First-principles data

## calcium titanate (CaTiO3) [Pm-3m], in the PbTiO3 lattice
GW (G₀W₀@LDA) results
calculated minimum direct band gap: 3.802 eV
lab value: unstrained CaTiO3 (orthorhombic perovskite, Pnma): smallest direct gap 3.5 eV (Gamma-Gamma, approximate)

## ordered AlTe0.25Se0.5S0.25 [P3m1]
r2SCAN+D3(BJ) results
calculated bandgap energy: 0.87 eV

## Pb2BiTaO6 [Amm2]
DFT (r2SCAN) results
hole conductivity effective mass (directional harmonic mean): 0.649 mₑ

## Cu6ZnGe [P-6m2], +1% uniaxial strain along [0001]
PET-OMAD-S (machine-learned potential) results
volume: 12.0 A^3/atom

## Ge5C7 [Cm], -2.25% biaxial strain in the (010) plane, other dimensions held
GFN1-xTB (tight binding) results
N(E) within ~0.4 eV of EF: 0.147 states/eV per atom

## HfW2S3Se3, 2D slab, isotropic in-plane strain of +0.5%
SevenNet-0 (machine-learned potential) results
E(ε) − E(0): 0.615 meV per atom
avg. in-plane σ2D (tension > 0): 0.597 N/m

## Ga2AlAs3 [Imm2], +1.6% biaxial strain in the (001) plane
HSE06@PBE results
calculated bandgap energy: 1.36 eV

## MnMo3P4 [P-6m2], under 7.5 GPa
DFT (r2SCAN) results
N(E) within ~0.2 eV of EF: 0.434 states/eV per atom
near-EF spin polarization: 5.71 %
maximum local spin moment: 1.215 μ_B

## SnWTe8 [P422]
PET-OMat-S (machine-learned potential) results
modulus of rigidity (Hill average): 7.59 GPa
Young's modulus (Voigt–Reuss–Hill average): 19.77 GPa
second-order elastic constant C11: 46.17 GPa
second-order elastic constant C12: 13.09 GPa
second-order elastic constant C13: 1.58 GPa
second-order elastic constant C33: 31.41 GPa

## CuAu-ordered GaAs0.5Sb0.5, (001)-plane biaxial strain: +2.4%
DFT (LDA) results
lowest zone-center optical phonon frequency (negative if imaginary): 61.08 cm^-1

## SrAl2ZrO6 [P4/mmm], under 3 GPa
HSE06@PBE results
calculated minimum direct band gap: 4.341 eV

## GaSe, sheet
MACE-MPA-0 (machine-learned potential) results
lowest zone-center optical phonon frequency (negative if imaginary): 56.84 cm^-1

## GeSn2N4 [R3m]
DFT-PBEsol results
second-order elastic constant C33: 387.0 GPa
second-order elastic constant C44: 94.43 GPa
Poisson's ratio (Voigt–Reuss–Hill average): 0.256
empirically estimated Vickers hardness: 16.53 GPa
longitudinal sound velocity vl (polycrystalline): 6.831 km s⁻¹
shear sound speed (polycrystalline): 3.913 km s⁻¹

## ordered Ga0.5Al0.5As0.5P0.5 [Cm], +3% axial strain in the [100] direction
DFT (r2SCAN) results
length of lattice vector a: 7.026 angstrom
b lattice parameter: 11.71 angstrom
unit-cell edge length c: 6.836 angstrom
crystal density: 3.835 g/cm3
average nearest-neighbor distance: 2.399 angstrom
minimum first-shell distance around Ga: 2.392 angstrom

## HfGeSi2O8 [P1]
DFT (r2SCAN) results
hole conductivity effective mass (directional harmonic mean): 3.195 mₑ
configurational energy (C222 ordering taken as zero): -116.1 meV per atom

## Pt10Zn3Sn3 [Amm2], (100)-plane biaxial strain: +2.4%
DFT-PBEsol results
longest Zn–neighbour distance in the first coordination sphere: 3.075 angstrom
εzz (z normal to the (100) plane): -3.138 %

## ordered LiGa0.5Al0.5O2 [Pc]
PBE+D4 results
conduction-band effective mass: 0.45 mₑ

## cesium scandium molybdate (CsScMo2O8) [P-3m1], uniaxial strain ∥ [1-100]: +1%, transverse dimensions constant
DFT-PBE results
average nearest-neighbor distance: 1.933 angstrom
minimum first-shell distance around Sc: 2.107 angstrom
longest Sc–neighbour distance in the first coordination sphere: 2.113 angstrom

## 2H-gallium phosphide, (0001)-plane biaxial strain: -1%
PET-MAD-S 1.6 (machine-learned potential) results
E(ε) − E(0): 2.484 meV per atom
half-trace of the in-plane stress tensor (compression negative): -2.002 GPa

## LaLuAl2O6 [R32], (0001)-plane biaxial strain: +3%
DFT-PBE results
volume: 11.2 A^3/atom

## ordered Hf0.5Ti0.5O2 [P21/c], +2% axial strain in the [100] direction
DFT-PBEsol results
lowest zone-center optical phonon frequency (negative if imaginary): -159.0 cm^-1

## ordered Mo0.5W0.5O3 [Amm2], (001)-plane biaxial strain: +1.6%
DFT-PBEsol results
length of lattice vector a: 7.511 angstrom
b lattice parameter: 5.574 angstrom
unit-cell edge length c: 5.435 angstrom
crystal density: 5.485 g/cm3
average nearest-neighbor distance: 1.798 angstrom
minimum first-shell distance around Mo: 1.740 angstrom

## PdNi3Ge4 [Pm], under 6 GPa
DFT-PBE results
volume: 13.9 A^3/atom

## SnPb3C2Ge2 [Pmm2]
DFT-PBEsol results
crystal density: 7.957 g/cm3
average nearest-neighbor distance: 2.399 angstrom
length of lattice vector a: 3.814 angstrom
b lattice parameter: 4.129 angstrom
unit-cell edge length c: 12.05 angstrom
average Pb-site bond length (2 nearest neighbors): 2.368 angstrom

## Zr3WGe3Si5 [P2], under +4.5% shear between [010] and [100]
DFT (LDA) results
calculated bandgap energy: 0.00 eV

## ordered Sn0.5Si1.5GeC [Cmm2]
PET-OMat-S (machine-learned potential) results
volume: 16.7 A^3/atom

## Ni2Cu3Al3 [P4mm]
PET-OMat-S (machine-learned potential) results
formation enthalpy: -0.22 eV atom⁻¹

## Mg2Pt [P6222]
DFT (r2SCAN) results
volume: 18.7 A^3/atom

## cubic perovskite cesium calcium bromide
PBEsol0 results
calculated minimum direct band gap: 6.396 eV

## CsRbBiTlCl6 [F-43m]
DFT (r2SCAN) results
remark: doubtful: it includes the strain energy of another functional's geometry
formation enthalpy: -1.62 eV atom⁻¹

## lithium hydroxide (LiOH) [P4/nmm], +1.5% axial strain in the [100] direction
PBE+D3 results
E(ε) − E(0): 0.365 meV per atom
uniaxial tensile stress (negative in compression): 0.926 GPa

## CsCNSe [Pnma]
DFT-PBEsol results
conduction-band effective mass: 0.84 mₑ